Within HSEsol, ZrSn2S2Se4 in P3m1, No. 156 (-1.2% [0001] uniaxial strain) is found to have a theoretical smallest direct gap of 1.568 eV.
Mg6ZnO7 in R-3m was studied in mTASK, where its theoretical smallest direct gap equals 5.526 eV.
Within HSE12, ordered Ge0.75Si0.25 in R3m, No. 160 is found to have a theoretical smallest direct gap of 1.396 eV.
Sr4Sb2O in I4mm, No. 107 (constrained to the Sr4Bi2O lattice) was studied in DD-RSH-CAM+SOC, where its theoretical smallest direct gap equals 1.704 eV.
BeZn3Te4 in P-4m2, No. 115 (under biaxial strain of -2.4% in the (100) plane) was studied in HSE06, where its theoretical smallest direct gap equals 2.388 eV.
Within HSE06+D3(BJ), ZrSHCl in R3m, No. 160 (+1.2% [1-100] uniaxial strain) is found to have a theoretical smallest direct gap of 3.084 eV, an energy relative to the unstrained cell of 1.261 meV/atom and a uniaxial stress, positive in tension of 2.084 GPa.
w-aluminum nitride (under biaxial strain of -0.75% in the (11-20) plane) was studied in HSE06, where its theoretical smallest direct gap equals 5.680 eV. In experiments on unstrained AlN (2H, P63mc), the band gap is 6.2 eV (300 K).
Within r²SCAN, PtSiS in Pca21, No. 29 is found to have a theoretical smallest direct gap of 1.920 eV.
zinc metagermanate in P-1, No. 2 (constrained to the ZnTiO3 lattice) was studied in HSE06, where its theoretical smallest direct gap equals 3.939 eV.
Within r²SCAN, TlMgGaI2Br4 in C2 is found to have a theoretical smallest direct gap of 2.288 eV.
Within LDA, GaAl2B2P5 in R3m, No. 160 is found to have a theoretical smallest direct gap of 0.875 eV.
Within HSE06+D3, GaBiCl6 in P312, No. 149 is found to have a theoretical smallest direct gap of 4.659 eV.
barium yttrium oxide in Fd-3m, No. 227 was studied in revM11, where its theoretical smallest direct gap equals 10.34 eV.
GaAlS3 in Cc, No. 9 (+0.5% [001] uniaxial strain) was studied in HSE06, where its theoretical smallest direct gap equals 3.350 eV.
CsBaHgSb in F-43m was studied in HSE06, where its theoretical smallest direct gap equals 1.534 eV.
Pb4CdSnTe6 in P-3m1, No. 164 was studied in B1WC, where its theoretical smallest direct gap equals 1.181 eV.
Be3ZnS2Se2 in R3m, No. 160 was studied in r²SCAN, where its theoretical smallest direct gap equals 3.339 eV.
CsC2O2 in C2/m, No. 12 (-1.2% [010] uniaxial strain) was studied in MS1, where its theoretical smallest direct gap equals 3.426 eV.
HfGeO4 in I41/a (+2.4% biaxial strain in the (001) plane, other dimensions held) was studied in AM05, where its theoretical smallest direct gap equals 3.591 eV.
Zn4SSe3 in P3m1 (-1.5% biaxial strain in the (0001) plane) was studied in HSE06, where its theoretical smallest direct gap equals 2.447 eV, its energy relative to the unstrained cell equals 4.270 meV/atom and its mean in-plane stress, positive in tension equals -2.081 GPa.
In3GaAl2As6 in P3m1, No. 156 was studied in SCAN0, where its theoretical smallest direct gap equals 1.643 eV.
ZnScInSSe3 in P1 was studied in HSE06, where its theoretical smallest direct gap equals 3.247 eV.
Ca2MgPAs in Cmc21, No. 36 (under biaxial strain of +0.8% in the (010) plane) was studied in TPSS, where its theoretical smallest direct gap equals 1.609 eV.
Within r²SCAN, GaAl2As3 in I-4m2, No. 119 (under biaxial strain of -1.2% in the (110) plane) is found to have a theoretical smallest direct gap of 1.705 eV.